Cl-terminated Si0.5Ge0.5(100)-(2×1) with one Cl per dimer atom, etch step (*Si)2SiCl2 + HCl(g) → (*Si)SiCl3 + *SiH (HCl breaking the Si-Si back bond; once the site has reacted with 1 Cl2), at the Si that starts bonded to Cl at 2.04, Cl at 2.06, Si at 2.33 and Si at 2.33 Å, whose 2.33 Å bond breaks, 1.22 nm² cell by rev-vdW-DF2//r²SCAN+rVV10 (remark: not checked against measurements; includes the strain of a crowded layer; one random arrangement of the alloy) → adsorption energy ΔE_ads of the unreacted species (more negative = more strongly bound) -0.17 eV, ΔE_rxn from isolated reactants to product -0.53 eV, net energy change from non-interacting reactants to product at the preferred site among those tested -0.86 eV
hydroxylated α-Al2O3(0001) surface with 15.3 nm⁻² of bridging OH, reaction O-H* + SiI4 → O-SiI3* + HI (first ligand exchange), 1.37 nm² cell by RPBE//r²SCAN+rVV10 (remark: not checked against measurements) → binding energy of the reactant to the surface (negative if bound) 0.26 eV, ΔE from infinitely separated reactants to infinitely separated products 0.65 eV, reaction energy at the best site found, after byproduct desorption and relative to the separated reactants 0.85 eV, E(adsorbed products before desorption) − E(separated reactants) 0.75 eV, desorption energy of the gas-phase product -0.09 eV
Si(100)-2×1 with both atoms of every dimer capped by a single H, reaction Si-H* + VCl4 → Si-VCl3* + HCl (ligand exchange on a hydrogen-ended surface), 1.18 nm² cell by RPBE//r²SCAN+rVV10 (remark: not checked against measurements) → E_ads of the unreacted molecule (negative = bound) 0.36 eV, reaction energy after desorption of the gaseous product, relative to the separated reactants 1.19 eV, energy of reaction from isolated reactants to adsorbed products, before any product desorbs 1.61 eV, desorption energy of the gaseous product -0.43 eV
hydroxylated α-cristobalite SiO2(101) with 4.9 single silanols per nm², reaction O-H* + VCl4 → O-VCl3* + HCl (first ligand exchange), 1.63 nm² cell by HSE06-D3(BJ)//r²SCAN+rVV10 (remark: not checked against measurements) → E_ads of the unreacted molecule (negative = bound) -0.72 eV, reaction energy after desorption of the gaseous product, relative to the separated reactants -0.17 eV, E(separated products, best site found) − E(separated reactants) -0.33 eV, energy of reaction from isolated reactants to adsorbed products, before any product desorbs -0.48 eV, desorption energy of the gaseous product 0.31 eV
(2×1)-reconstructed Ge(100) surface with each dimer atom capped by a single H, etch step (*Ge)Ge(OH)3 + HF(g) → *GeH + GeF(OH)3(g) (HF breaking the last Ge-Ge back bond; once the site has reacted with 2 H2O), 1.28 nm² cell by HSE06-D3(BJ)//r²SCAN+rVV10 (remark: not checked against measurements) → adsorption energy ΔE_ads of the unreacted species (more negative = more strongly bound) -0.53 eV
hydroxylated anatase TiO2(001), with 4.7 terminal OH per nm², reaction OH* + EtOH → OEt* + H2O (surface group's replacement), 1.28 nm² cell by RPBE//r²SCAN+rVV10 (remark: not checked against measurements) → E_ads of the unreacted molecule (negative = bound) -0.34 eV, reaction energy after desorption of the gaseous product, relative to the separated reactants 0.09 eV, energy of reaction from isolated reactants to adsorbed products, before any product desorbs 0.55 eV, desorption energy of the gaseous product -0.46 eV
bare GaSb(110), etch step *GaCl + HCl(g) → *GaCl-Cl + H (on 1 Sb) (HCl splitting its H-Cl bond; once the site has reacted with 1 HCl), 1.58 nm² cell by RPBE//r²SCAN+rVV10 (remark: not checked against measurements) → adsorption energy ΔE_ads of the unreacted species (more negative = more strongly bound) -0.10 eV
CuCl(110), ligand transfer Cl* + Hdmae → dmae* + HCl (dmae = 2-dimethylaminoethoxide), which hands dmae to a top Cu atom (originally bonded to 3 Cl), 1.60 nm² cell by r²SCAN+rVV10 (remark: not checked against measurements; other bonds change too; the whole slab distorted, so it may not be the real surface) → adsorption energy E_ads prior to reaction, with negative values for exothermic adsorption -1.19 eV
clean InN(11-20), reaction Ga(C2H5)3(g) → Ga(C2H5)2* + C2H5* (dissociative adsorption; Ga(C2H5)2 goes to the N atom and C2H5 to the In atom) at two bonded surface atoms (bare In and bare N), 1.40 nm² cell by r²SCAN+rVV10 (remark: not checked against measurements) → E_ads of the unreacted molecule (negative = bound) -2.41 eV, energy of reaction, from isolated reactants to product -2.50 eV
β-Si3N4(0001) with 6.0 F and 6.0 NH per nm², ligand transfer F* + In(CH3)3 → CH3* + InF(CH3)2, which hands CH3 to a top Si atom (originally bonded to 3 N and 1 F), 1.50 nm² cell by ωB97M-V//r²SCAN+rVV10 (remark: not checked against measurements) → adsorption energy E_ads prior to reaction, with negative values for exothermic adsorption -0.60 eV, ΔE_r from isolated reactants to desorbed products 0.43 eV, energy of reaction from the isolated reactants to the adsorbed products, without desorption -0.36 eV, product desorption energy 0.78 eV
adsorbate-free Ni(111), reaction N2H4 → NHNH2* + H* (dissociative adsorption), 0.83 nm² cell by r²SCAN+rVV10 (remark: not checked against measurements) → E_ads of the unreacted molecule (negative = bound) -1.45 eV, energy of reaction, from isolated reactants to product -2.00 eV
clean GaN (11-20), reaction Mg(C5H5)2(g) → MgC5H5* + C5H5* (dissociative adsorption; MgC5H5 goes to the Ga atom and C5H5 to the N atom) at two bonded surface atoms (bare Ga and bare N), 1.14 nm² cell by HSE06-D3(BJ)//r²SCAN+rVV10 (remark: not checked against measurements) → E_ads of the unreacted molecule (negative = bound) -1.73 eV